DFT results

YCoZn11 in C2/m, no. 12 was studied in r²SCAN, where its mean Bader basin volume (Y) equals 15.8 Å³, its mean Bader basin volume (Co) equals 13.6 Å³ and its mean Bader basin volume (Zn) equals 14.8 Å³.
Ni3Pd3Sn2 in Pmmm was studied in r²SCAN, where its plasma frequency equals 1.63 eV, its rms Fermi velocity equals 1.89 ×10⁵ m/s, its resistivity times mean free path equals 40.2 ×10⁻¹⁶ Ω m², its lowest plasma frequency equals 1.58 eV, its highest plasma frequency equals 1.73 eV and its resistivity times mean free path along best axis equals 34.3 ×10⁻¹⁶ Ω m².